Computed values

ordered Hf0.5Zr1.5N in Cmmm, neutral vacant N site (site 3 of 3), 24-atom cell by DFT-r2SCAN → DOS within ~0.4 eV of EF 0.528 states/eV per atom
LaSe8Zr4 in R-3m by r²SCAN+SOC → DOS within ~0.4 eV of EF 0.421 states/eV per atom